First-principles data

According to DFT (PBE), B1 PbS (-1% biaxial strain in the (001) plane) has a lowest zone-center optical phonon frequency (negative if imaginary) of 44.57 cm-1.
At the PET-MAD-S 1.6 (machine-learned potential) level, B2 CoGa (-0.8% uniaxial strain along [111]) shows a lowest zone-center optical phonon frequency (negative if imaginary) of 242.0 cm-1.
According to PET-MAD-S 1.6 (machine-learned potential), HfN (P6$_{3}$/mmc) (-0.8% uniaxial strain along [0001]) has a lowest zone-center optical phonon frequency (negative if imaginary) of 134.1 cm-1.
According to DFT (PBE), CuGaSSe (Cc) (+0.75% biaxial strain in the (001) plane) has a lowest zone-center optical phonon frequency (negative if imaginary) of 69.88 cm-1.
According to MACE-MPA-0 (machine-learned potential), VNb$_{2}$TaO$_{8}$ (P2/m) has a lowest zone-center optical phonon frequency (negative if imaginary) of 48.64 cm-1.
According to MACE-MPA-0 (machine-learned potential), HfZr$_{2}$Cr (Pmmm) has a lowest zone-center optical phonon frequency (negative if imaginary) of -33.75 cm-1.
According to DFT (PBEsol), ordered CdS$_{0.5}$Se$_{0.5}$ (R-3m) has a lowest zone-center optical phonon frequency (negative if imaginary) of -53.56 cm-1.
According to DFT (PBEsol), Si (C2/m) (-0.8% biaxial strain in the (001) plane) has a lowest zone-center optical phonon frequency (negative if imaginary) of 67.07 cm-1.
At the MACE-MPA-0 (machine-learned potential) level, CoPtB (Ima2) shows a lowest zone-center optical phonon frequency (negative if imaginary) of 62.72 cm-1.
According to PET-OMat-S (machine-learned potential), La2CoAlO6 (P4/mmm) has a lowest zone-center optical phonon frequency (negative if imaginary) of 76.81 cm-1.
At the DFT (PBEsol) level, YAlO$_{3}$ (R-3c) (-3.6% uniaxial strain along [0001]) (remark: doubtful) shows a lowest zone-center optical phonon frequency (negative if imaginary) of 88.56 cm-1.
According to DFT (r2SCAN), zinc-blende InSb (+1% uniaxial strain along [111]) has a lowest zone-center optical phonon frequency (negative if imaginary) of 171.0 cm-1.
According to PET-OMat-S (machine-learned potential), Fe$_{2}$Co$_{3}$Ni$_{2}$ (I4mm) has a lowest zone-center optical phonon frequency (negative if imaginary) of 79.11 cm-1.
At the DFT (PBEsol) level, CoPtSn$_{4}$ (P4/mmm) shows a lowest zone-center optical phonon frequency (negative if imaginary) of 78.59 cm-1.
According to MACE-MPA-0 (machine-learned potential), MnPdPtCo (P4mm) (remark: doubtful: it relaxed to a cell whose proportions differ from the given one's by over 8%) has a lowest zone-center optical phonon frequency (negative if imaginary) of 80.18 cm-1.
At the PET-MAD-S 1.6 (machine-learned potential) level, In$_{3}$PSb$_{2}$ (I-4m2) (+1% biaxial strain in the (001) plane) shows a lowest zone-center optical phonon frequency (negative if imaginary) of 42.41 cm-1.
At the DFT (PBEsol) level, PtHgPb$_{4}$ (I422) shows a lowest zone-center optical phonon frequency (negative if imaginary) of 34.04 cm-1.
At the PET-MAD-S 1.6 (machine-learned potential) level, ZrN (P6$_{3}$/mmc) shows a lowest zone-center optical phonon frequency (negative if imaginary) of 169.5 cm-1.
According to DFT (r2SCAN), Bi (I41/amd) has a lowest zone-center optical phonon frequency (negative if imaginary) of 45.20 cm-1.
According to MACE-MPA-0 (machine-learned potential), ScAlAs$_{2}$ (I4$_{1}$/amd) has a lowest zone-center optical phonon frequency (negative if imaginary) of 20.96 cm-1.
At the DFT (PBEsol) level, auricupride (Cu$_{3}$Au) shows a lowest zone-center optical phonon frequency (negative if imaginary) of 126.6 cm-1.
At the DFT (PBE) level, In$_{2}$GaP$_{3}$ (Cc) shows a lowest zone-center optical phonon frequency (negative if imaginary) of 55.49 cm-1.
According to MACE-MPA-0 (machine-learned potential), Sr$_{2}$TiRuO$_{6}$ (I4/m) has a lowest zone-center optical phonon frequency (negative if imaginary) of 14.71 cm-1.
At the PET-OMAD-S+D3(BJ) (machine-learned potential) level, GeSbSe (Pnna) shows a lowest zone-center optical phonon frequency (negative if imaginary) of 21.10 cm-1.